compound & system & functional & remark & average bond distance in metal layer 1 counting from the positively polarised surface [Å] & average bond distance in metal layer 2 counting from the positively polarised surface [Å] & average bond distance in metal layer 3 counting from the positively polarised surface [Å] & average bond distance in metal layer 4 counting from the positively polarised surface [Å] & average bond distance in metal layer 5 counting from the positively polarised surface [Å] & average bond distance in metal layer 6 counting from the positively polarised surface [Å] \\
\hline
6-cation-layer free-standing (0001) slab of hexagonal wurtzite ZnO (P63mc) & without adsorbed species & r²SCAN+rVV10 & not checked against measurements; the relaxation didn't fully converge; it may have no barrier to the lower form; only metastable & 1.879 & 1.922 & 1.925 & 1.927 & 1.925 & 1.904 \\
a free-standing (0001) film of 6 cation layers cut from wurtzite (P63mc) GaN & 2×2 cell, with 1 × (N³⁻ added on the positive face and N³⁻ taken off on the negative face) per 35 Å² cell & r²SCAN+rVV10 & not checked against measurements & 1.965 & 1.952 & 1.948 & 1.947 & 1.944 & 1.884 \\